1. SmRbS₂ (R3̄m), electrons in the conduction band: hybrid DFT (HSE06) 900 K Seebeck coefficient when doped to 1e+18 carriers per cubic centimeter -675 μV K⁻¹, 900 K Seebeck coefficient when doped to 1e+19 carriers per cubic centimeter -477 μV K⁻¹, 900 K Seebeck coefficient when doped to 1e+20 carriers per cubic centimeter -282 μV K⁻¹, 900 K Seebeck coefficient when doped to 1e+21 carriers per cubic centimeter -114 μV K⁻¹
2. NaScCl4 (Pbcn), holes: r2SCAN + SOC (remark: The holes are so heavy that they may hop rather than move in bands, which the calculation assumes) 900 K Seebeck coefficient when doped to 1e+18 carriers per cubic centimeter 825 μV K⁻¹, 900 K Seebeck coefficient when doped to 1e+19 carriers per cubic centimeter 627 μV K⁻¹, 900 K Seebeck coefficient when doped to 1e+20 carriers per cubic centimeter 429 μV K⁻¹, 900 K Seebeck coefficient when doped to 1e+21 carriers per cubic centimeter 232 μV K⁻¹
3. YScTeO6 (P-31c), electrons: r2SCAN + SOC 900 K Seebeck coefficient when doped to 1e+18 carriers per cubic centimeter -782 μV K⁻¹, 900 K Seebeck coefficient when doped to 1e+19 carriers per cubic centimeter -584 μV K⁻¹, 900 K Seebeck coefficient when doped to 1e+20 carriers per cubic centimeter -386 μV K⁻¹, 900 K Seebeck coefficient when doped to 1e+21 carriers per cubic centimeter -191 μV K⁻¹
4. CsSbClF₃ (I4̄2m), electrons in the conduction band: r2SCAN + SOC 900 K Seebeck coefficient when doped to 1e+18 carriers per cubic centimeter -751 μV K⁻¹, 900 K Seebeck coefficient when doped to 1e+19 carriers per cubic centimeter -553 μV K⁻¹, 900 K Seebeck coefficient when doped to 1e+20 carriers per cubic centimeter -354 μV K⁻¹, 900 K Seebeck coefficient when doped to 1e+21 carriers per cubic centimeter -153 μV K⁻¹
5. SrZrO₃ (strontium zirconium trioxide) (Cmcm), electrons in the conduction band: r2SCAN + SOC 900 K Seebeck coefficient when doped to 1e+18 carriers per cubic centimeter -662 μV K⁻¹, 900 K Seebeck coefficient when doped to 1e+19 carriers per cubic centimeter -465 μV K⁻¹, 900 K Seebeck coefficient when doped to 1e+20 carriers per cubic centimeter -276 μV K⁻¹, 900 K Seebeck coefficient when doped to 1e+21 carriers per cubic centimeter -133 μV K⁻¹
6. KMgCl₃ (potassium magnesium trichloride) (P4/mbm), electrons in the conduction band: HSE06 + SOC 900 K Seebeck coefficient when doped to 1e+18 carriers per cubic centimeter -518 μV K⁻¹, 900 K Seebeck coefficient when doped to 1e+19 carriers per cubic centimeter -322 μV K⁻¹, 900 K Seebeck coefficient when doped to 1e+20 carriers per cubic centimeter -144 μV K⁻¹
7. MoZnSr₂O₆ (I4/m), electrons in the conduction band: r2SCAN + SOC 900 K Seebeck coefficient when doped to 1e+18 carriers per cubic centimeter -815 μV K⁻¹, 900 K Seebeck coefficient when doped to 1e+19 carriers per cubic centimeter -617 μV K⁻¹, 900 K Seebeck coefficient when doped to 1e+20 carriers per cubic centimeter -419 μV K⁻¹, 900 K Seebeck coefficient when doped to 1e+21 carriers per cubic centimeter -226 μV K⁻¹
8. ZrCu₂TeS₂ (C2/m), electrons in the conduction band: HSE06 + SOC 900 K Seebeck coefficient when doped to 1e+18 carriers per cubic centimeter 49 μV K⁻¹, 900 K Seebeck coefficient when doped to 1e+19 carriers per cubic centimeter -374 μV K⁻¹, 900 K Seebeck coefficient when doped to 1e+20 carriers per cubic centimeter -227 μV K⁻¹, 900 K Seebeck coefficient when doped to 1e+21 carriers per cubic centimeter -67 μV K⁻¹
9. distorted antiperovskite Ca₃AsN, hole transport: HSE06 + SOC 900 K Seebeck coefficient when doped to 1e+18 carriers per cubic centimeter 617 μV K⁻¹, 900 K Seebeck coefficient when doped to 1e+19 carriers per cubic centimeter 420 μV K⁻¹, 900 K Seebeck coefficient when doped to 1e+20 carriers per cubic centimeter 236 μV K⁻¹, 900 K Seebeck coefficient when doped to 1e+21 carriers per cubic centimeter 94 μV K⁻¹
10. lithium niobite (LiNbO₂), electrons in the conduction band: HSE06 + SOC 900 K Seebeck coefficient when doped to 1e+18 carriers per cubic centimeter -843 μV K⁻¹, 900 K Seebeck coefficient when doped to 1e+19 carriers per cubic centimeter -645 μV K⁻¹, 900 K Seebeck coefficient when doped to 1e+20 carriers per cubic centimeter -448 μV K⁻¹, 900 K Seebeck coefficient when doped to 1e+21 carriers per cubic centimeter -255 μV K⁻¹
11. V₂SnSrO₈ (C2/c), hole transport: HSE06 + SOC 900 K Seebeck coefficient when doped to 1e+18 carriers per cubic centimeter 818 μV K⁻¹, 900 K Seebeck coefficient when doped to 1e+19 carriers per cubic centimeter 620 μV K⁻¹, 900 K Seebeck coefficient when doped to 1e+20 carriers per cubic centimeter 422 μV K⁻¹, 900 K Seebeck coefficient when doped to 1e+21 carriers per cubic centimeter 226 μV K⁻¹
12. MgBa₂H₆ (P3̄m1), electrons in the conduction band: HSE06 + SOC 900 K Seebeck coefficient when doped to 1e+18 carriers per cubic centimeter -689 μV K⁻¹, 900 K Seebeck coefficient when doped to 1e+19 carriers per cubic centimeter -492 μV K⁻¹, 900 K Seebeck coefficient when doped to 1e+20 carriers per cubic centimeter -300 μV K⁻¹, 900 K Seebeck coefficient when doped to 1e+21 carriers per cubic centimeter -132 μV K⁻¹